AuAl$_2$ (space group Fm$\bar{3}$m, No. 225), (100) face, fluorite-type structure, 18.0 Å slab, with a stepped cut in a cell of 4.25 × 8.49 Å by r2SCAN -> work function φ 4.48 eV
otherwise H-covered Ge/Si(001)-(2×1) with 1 ML Ge, reaction SiH2* → Si* + H2(g) (elimination from an adsorbed fragment; the group's H leaves with one of its own H atoms) bridging the two atoms of one dimer (Ge and Ge), A = 2.36 nm² per surface cell by transition-state theory on RPBE//r2SCAN+rVV10 (remark: not checked against measurements; a higher saddle may lie on the way) -> log10 k (k in s⁻¹) at 400 °C 0.6, log10 k (k in s⁻¹) at 600 °C 3.4, log10 k (k in s⁻¹) at 800 °C 5.2, log10 k (k in s⁻¹) at 1000 °C 6.4
the aqueous cleavage of the In-P bond of In(OH)2(H2O)-PH2 (a cluster model of InP) by H2SO4, 3 further explicit waters, etchant at 1 mol/L, its parts already together, a path on which the metal first binds the new group by r2SCAN-D4/SMD//B3LYP-D4 (remark: this method missed its lab check; includes the metal's uptake of water; the metal may hold too few waters) -> Gibbs free energy of the reactant complex relative to the separated reactants at 25 °C -84.1 kJ mol⁻¹, ΔG$_{TS1}$ relative to the sum of the isolated reactants (In–O bond making, T = 25 °C) -70.7 kJ mol⁻¹, Gibbs free energy at 25 °C of intermediate Int1 (after the metal binds a new ligand other than water, before bond cleavage) referenced to the infinitely separated reactants -94.1 kJ mol⁻¹, G$_{rel}$ of the 2nd TS (2 H transfers, T = 25 °C, zero at isolated reactants) -25.5 kJ mol⁻¹, Gibbs free energy of the second intermediate (bond intact, new non-water ligand on the metal) relative to the separated reactants at 25 °C -72.8 kJ mol⁻¹, Gibbs energy ΔG of the In–P bond-breaking transition state TS3 at 25 °C referenced to infinitely separated reactants -35.5 kJ mol⁻¹
Cl$_2$ on an amorphous SiO$_2$ surface with an Si-CH$_3$ density of 4.1 nm⁻², adsorbed without dissociation, 0.69/nm² by r2SCAN+rVV10 (remark: one small patch, and a learned potential made the glass; at best metastable, as a reacted form is lower in r2SCAN+rVV10) -> substrate deformation energy E$_{def}$,sub 0.01 eV, distortion energy of the adsorbate, E$_{dist}$,ads 0.00 eV, interaction energy of adsorbate and substrate frozen in their adsorbed geometries -0.40 eV, nonlocal correlation contribution to the adsorption energy (dispersion) -0.22 eV, ΔE$_{ZPE}$ on adsorption 0.02 eV, highest harmonic wavenumber of the adsorbate 523 1/cm